Calculated properties

According to WC, a 2D sheet of HgZnCl₄ has an ionization potential (IP) of 7.47 eV.

According to PBEsol, the (101̄0) face of CdAl (R3̄m, rhombohedral) (3.4 Å thick layer) has a surface energy per unit area of 0.75 J/m2.

At the r2SCAN+D3(BJ) level, a sheet of CuSe (P4/nmm) (2 layers) shows a cleavage energy Ecl of 0.65 J/m2.

At the PBE level, the (11-20) surface of HfZr (P-6m2) (12.9 Å film) shows a calculated E_gap of 0.00 eV.

At the PBEsol level, a neutral Mn-on-Te antisite (next to 3 Mn and 3 Zn) in Mn₂ZnTe₃ (P3̄m1, trigonal) (cell size N_atoms = 24) shows a mean radial displacement of the defect's first coordination shell (positive outward) of -0.874 angstrom and a maximum atomic displacement in the host lattice of 1.074 angstrom.

At the mBJ level, ZnCdSi₂O₆ (Cm, monoclinic) shows a CBM effective mass of 0.41 m₀.

According to PBE, the (001) surface of FeSi-type OsSi (P213) (7.1 Å film) has a work function φ of 4.84 eV.

At the PBE+D3(BJ) level, a 2D sheet of In₈Se₅S₃ (Cm, monoclinic) (number of layers: 1) shows a formation energy from the elements of -0.47 eV/atom.

According to HSE06@PBE, a 2D sheet of Ga₂TeSe (R3m, rhombohedral) (N = 4 layers) (remark: doubtful) has an ionization potential (IP) of 4.49 eV.

At the PBEsol level, the (111) surface of fluorite-type PtSn2 (Fm-3m) (3.8 Å film) shows a DOS within ~0.2 eV of EF of 0.747 states/eV per atom.

At the optB88-vdW level, the (001) face of rock-salt hafnium nitride (20.4 Å thick layer) shows a DOS within ~0.2 eV of EF of 0.295 states/eV per atom.

According to rSCAN, In₃GaP₄ (P4̄3m, cubic) has a direction-averaged hole mass mh (harmonic mean) of 0.196 m₀.

According to MACE-MPA-0 (machine-learned potential), Li₂NbBiO₆ (R3̄, rhombohedral) has a formation energy from the elements of -1.97 eV/atom.

According to PBE, a Si dopant on a Ga site in GaAlNAs (R3m, rhombohedral) (on 1 of 7 sublattice sites) has a DOS within ~0.4 eV of EF of 0.137 states/eV per atom.

At the WC level, a 2D sheet of Pt₄SeS₇ (remark: doubtful) shows an electron affinity χ of 4.65 eV.

At the PBE level, the (110) face of Ni₂MgSn (Fm3̄m, cubic) (10.8 Å thick layer) shows a work function φ of 4.26 eV.